crystal	theory	remark	reaction threshold energy from thermochemistry at 0 K [eV]
the gas-phase dissociative ionization e⁻ + WO2(NMe2)2 → WO(NMe2)2 + O⁺ + 2 e⁻	B2GP-PLYP-D3(BJ)//ωB97X-D3(BJ)	not checked against measurements	20.93
AlBr⁺ formation from gas-phase AlBr₂ (e⁻ + AlBr₂ → AlBr⁺ + Br + 2e⁻)	CCSD(T)//ωB97X-D3(BJ)	not checked against measurements	11.36
gas-phase dipolar dissociation e⁻ + GaCl(AsH₃) → GaCl⁻ + AsH₃⁺ + e⁻	CCSD(T)//ωB97X-D3(BJ)	not checked against measurements	9.59
formation of the Si(NH₂)⁺/F⁻ ion pair in electron collisions with free SiF(NH₂) molecules	r²SCAN-D4//ωB97X-D3(BJ)	not checked against measurements	9.95